Simulation summary

| Crystal | Space group | Method | Remark | Magnetic moment [Bohr magnetons per atom] |
|---|---|---|---|---|
| RbSb2Te4Tl | P2/m, No. 10 | r2SCAN+rVV10 | - | 0.00 |
| double perovskite Ba2O6SbY | - | DFT-r2SCAN | - | 0.00 |
| CaLaBe2Si2 | P-3m1 | DFT-r2SCAN | the magnetic order is undecided | 0.05 |
| Mg2O6TaTl | R3, No. 146 | DFT-r2SCAN | - | 0.00 |
| CsO4SnV | P6_3mc, No. 186 | r2SCAN+rVV10 | - | 0.00 |
| NaBaCoH6 | P63mc | DFT-r2SCAN | - | 0.00 |
| NaMgBO3 | C2/c | r2SCAN+rVV10 | - | 0.00 |
| YPdGa | Pnma | DFT-PBE | - | 0.00 |
| Au2Tl2Br | I4/mmm | r2SCAN+rVV10 | - | 0.00 |
| Al2O6U | C2/m, No. 12 | DFT-r2SCAN | - | 0.00 |
| CaMg3P8Si4 | P-4, No. 81 | DFT-r2SCAN | - | 0.00 |
| Co3LaNi2 | P6/mmm, No. 191 | DFT-r2SCAN | the magnetic order is undecided | 0.85 |
| La2Mg | P-62m | DFT-r2SCAN | - | 0.00 |
| pseudo-scheelite CsO4Re | - | r2SCAN+rVV10 | - | 0.00 |
| L12 Al3Y | Pm-3m, No. 221 | DFT-PBE | - | 0.00 |
| Ga6S7 | P3m1, No. 156 | DFT-HSE06 | - | 0.00 |